DFT results

| crystal | symmetry | system | theory | remark | result |
|---|---|---|---|---|---|
| Sr2TiNbO6 | No. 123 | -3% biaxial strain in the (001) plane, other dimensions held | r2SCAN | - | near-Fermi-level density of states (DOS, window half-width ≈ 0.2 eV) 0.185 states/eV per atom |
| MgCd3SSe3 | No. 160 | - | PBEsol | - | lattice parameter along the a axis 4.235 Å; c lattice constant 41.45 Å; calculated density 4.879 g/cm³; mean nearest-neighbour (NN) spacing 2.571 Å; shortest bond length from S to its first coordination sphere 2.527 Å; longest S bond length in the first coordination shell 2.562 Å |
| YGaN2 | No. 156 | +2.4% biaxial strain in the (0001) plane | LDA (VWN) | doubtful: it includes the strain energy of another functional's geometry | strain-induced change in total energy 13.56 meV per atom |
| Ca3In2As4 | No. 58 | +1.5% biaxial strain in the (010) plane | PBEsol | - | longest As bond length in the first coordination shell 3.405 Å; (010) out-of-plane strain -0.914 % |